sellaite (MgF2) (+2% biaxial strain in the (110) plane) was studied in r²SCAN, where its lattice strain perpendicular to the (110) planes equals -0.732 %.